{"formula": "Eu4As2O", "sg": "I4/mmm", "xc": "r²SCAN", "bulk modulus B [GPa]": 56}